CuIn2PSe2 in #119, (100) slab, 10.3 Å film / HSE06 (remark: doubtful) / calculated E_gap: 0.5 eV
Ta4GaP in #124, Zn(Ga), 1 in 4 / GGA-PBEsol / substitution energy E_sub: 0.6 eV
Ti6Pb2O in #164, (10-10) slab, 15.4 Å film / LDA (remark: doubtful: it includes the strain energy of another functional's geometry) / surface energy γ: 1.6 J m-2
half-Heusler VRuSb in F-43m, Os substituting for Ru, 1 in 8 / SCAN+rVV10 / substitution energy E_sub: 0.4 eV
InSeS in P21/c, neutral Se vacancy, 24-atom cell / r²SCAN / maximum host-atom displacement: 0.685 Å
Cu2ZrF8 in #97, (101) slab, 14.1 Å film / HISS / calculated E_gap: 6.1 eV
InPO4 in #141, Va(In)[0], 36-atom cell / DD-r²SCANH / calculated maximum gap around the Fermi energy: 2.942 eV / calculated E_LUMO − E_HOMO: 0.000 eV / total magnetization of the cell: 3 μB / largest atomic spin magnetic moment: 0.440 μB [measured: undoped InPO4 (orthorhombic, Cmcm): band gap 4.5 eV]
In6AlP6Sb in #160, Va(In)[0] (site 3 of 6), 42-atom cell, from the pure elements / r²SCAN+D3(BJ)-ATM (remark: doubtful: it includes the strain energy of another functional's geometry) / formation enthalpy: 1.5 eV
ZrScIr3In2 in #6 / r²SCAN / average DOS within approximately ±0.4 eV of the Fermi level: 0.559 states/eV per atom / mixing enthalpy with respect to R3m Sc2Ir3In2 and R3m Zr2Ir3In2: 3.421 meV/atom
Mg2Rh3Si in Cmmm, neutral Mg vacancy (next to 4 Mg, 8 Rh and 2 Si), 36-atom cell, from the pure elements / LDA (remark: doubtful: it includes the strain energy of another functional's geometry) / formation enthalpy: 3.3 eV
AgAuGa2Se4 in #82, Cd(Ag), 1 in 5 / PBEsol+D3(BJ) (remark: doubtful: it includes the strain energy of another functional's geometry) / substitution energy E_sub: 0.0 eV
NiAsO4 in #109, (110) slab, 13.2 Å film / GGA-PBEsol / largest atomic spin magnetic moment: 0.793 μB